Calculated properties

At the r2SCAN level, trigonal ScIr2O6 in P-31m, no. 162 shows a sizes of spin moments (with spin-orbit coupling, Ir) of 0.48 μB and a sizes of spin moments (with spin-orbit coupling, O) of 0.11 μB.
At the r²SCAN+rVV10 level, orthorhombic LiHgSBr in Pmma, no. 51 shows an energy above hull of 38 meV/atom, a cohesive energy of 2.68 eV/atom, a density of 5.23 g/cm³ and a formation energy with spin-orbit coupling of -0.953 eV/atom.
According to r²SCAN+rVV10, orthorhombic La3PS6 in Cmc2_1, no. 36 has a hole mass (along c) of 0.76 m_e, a hole mass (along a) of 3.2 m_e and a hole mass (along b) of 12 m_e.
At the r2SCAN level, tetragonal SrVRuAs2 in I-4m2, no. 119 shows a quadrupole coupling size (V) of 4.01 MHz, a highest NQR line (V) of 0.787 MHz, a field gradient Vzz (Ru) of 4.00 ×10²¹ V/m², a field gradient's asymmetry (Ru) of 0.34, a quadrupole coupling size (Ru) of 44.5 MHz and a highest NQR line (Ru) of 13.1 MHz.
According to r2SCAN, the 119Sn Mössbauer spectrum of tetragonal Sr2Au3Sn4Ge in P-4m2, no. 115 has a mean isomer shift against CaSnO3 or SnO2 of 2.05 mm/s.
According to r²SCAN+U+rVV10 shifted to the HSE06 gap, KZnMnBr5 in C2/c has a refractive index at 589 nm (at 6° from a) of 1.87, a refractive index at 589 nm (along b) of 1.88 and a refractive index at 589 nm (nearly perpendicular to the ab plane) of 1.91.
At the r2SCAN level, HfTaSi in I4/mmm shows an elastic constant (C11) of 219 GPa, an elastic constant (C12) of 190 GPa, an elastic constant (C13) of 95.5 GPa, an elastic constant (C33) of 359 GPa, an elastic constant (C44) of 94.9 GPa and an elastic constant (C66) of 170 GPa.
At the r2SCAN level, hexagonal Ba4Ga5 in P6_3/mmc, no. 194 shows a bulk modulus of 30 GPa.
According to r²SCAN+U, monoclinic MgFeGa4O8 in Cm, no. 8 has a shear modulus of 55.1 GPa, a Young's modulus of 151 GPa, a Poisson ratio of 0.37, a density of 5.54 g/cm³, a hydrostatic bulk modulus of 188 GPa and a universal anisotropy index of 3.3.
According to r2SCAN, orthorhombic Ba2Lu2O5 in Ima2, no. 46 has an electron mass (along c) of 0.51 m_e, an electron mass (along a) of 0.58 m_e and an electron mass (along b) of 0.59 m_e.
According to r2SCAN, rhombohedral Ni3Pd3Pt in R-3, no. 148 has a bulk modulus of 192 GPa.
At the r2SCAN level, AcFeCoB2 in I-4m2 shows a net moment of 0.0 μB per atom.
According to r2SCAN, Sc3Mg2Zn2 in C2/m has a plasma frequency of 3.15 eV, a rms Fermi velocity of 3.03 ×10⁵ m/s, a resistivity times mean free path of 16.1 ×10⁻¹⁶ Ω m², a lowest plasma frequency of 2.70 eV, a highest plasma frequency of 3.60 eV and a resistivity times mean free path along best axis of 12.7 ×10⁻¹⁶ Ω m².
At the r2SCAN level, monoclinic LiSi2O2(AsO4) in C2/c, no. 15 shows a field gradient Vzz (As) of -22.3 ×10²¹ V/m², a field gradient's asymmetry (As) of 0.13, a quadrupole coupling size (As) of 168 MHz and a highest NQR line (As) of 84.2 MHz.
At the r²SCAN+rVV10 level, monoclinic Rb3Ce2CdS6 in C2/m, no. 12 shows a field gradient Vzz (Cd) of 1.84 ×10²¹ V/m² and a field gradient's asymmetry (Cd) of 0.30.
At the r2SCAN level, orthorhombic Mg2IrZn in Cmcm, no. 63 shows a computed band gap of 0.0 eV.
According to r2SCAN, tetragonal Pd5Pt2Cu in I4/mmm, no. 139 has a states at the Fermi level of 1.55 per eV per atom.
According to r²SCAN shifted to the HSE06 gap, hexagonal AcH2F in P6_3/mmc, no. 194 has a refractive index at 589 nm (across c) of 1.97 and a refractive index at 589 nm (along c) of 2.13.
At the r²SCAN+rVV10 level, orthorhombic Sr4Sb2S in Cmce, no. 64 shows an energy above hull of 78 meV/atom, a cohesive energy of 3.88 eV/atom, a density of 4.08 g/cm³ and a formation energy with spin-orbit coupling of -1.531 eV/atom.
At the r²SCAN+rVV10 level, monoclinic Np(HPO3)2 in C2/m, no. 12 shows a mean electron mass of 9.90 electron masses.
According to r2SCAN, monoclinic Sc4Mg3Co2 in P2/m, no. 10 has an elastic constant (C44) of 36.2 GPa, an elastic constant (C55) of 46.2 GPa, an elastic constant (C66) of 27.7 GPa, an elastic constant (C15) of 8.0 GPa, an elastic constant (C25) of 3.8 GPa and an elastic constant (C35) of -7.9 GPa.
According to r²SCAN+rVV10 shifted to the HSE06 gap, orthorhombic FrGdZnSe3 in Cmcm, no. 63 has a refractive index at 589 nm (along a) of 2.50, a refractive index at 589 nm (along b) of 2.36 and a refractive index at 589 nm (along c) of 2.51.
At the r2SCAN level, tetragonal ScMg4Ga5 in P4/mmm, no. 123 shows a plasma frequency of 6.86 eV, a rms Fermi velocity of 9.39 ×10⁵ m/s, a resistivity times mean free path of 10.5 ×10⁻¹⁶ Ω m², a lowest plasma frequency of 5.89 eV, a highest plasma frequency of 7.30 eV and a resistivity times mean free path along best axis of 9.68 ×10⁻¹⁶ Ω m².
At the r2SCAN level, monoclinic La2YNi4Ga2 in C2/m, no. 12 shows a resistivity times mean free path along worst axis of 30.9 ×10⁻¹⁶ Ω m².